Simulation summary

When ZrAgAl (P-62m) is calculated with PBEsol, the density of states within about 0.2 eV of the Fermi energy is 0.418 states/eV per atom, the modulus of rigidity (Hill average) is 56.13 GPa, the Young's modulus (Voigt–Reuss–Hill average) is 146.3 GPa, the single-crystal elastic constant C11 is 186.7 GPa, the single-crystal elastic constant C12 is 83.16 GPa and the single-crystal elastic constant C13 is 100.8 GPa.
When the (110) TiTaMo2 surface (Cmcm, No. 63) (10.3-Å-thick slab) is calculated with r²SCAN, the density of states within about 0.2 eV of the Fermi energy is 1.123 states/eV per atom.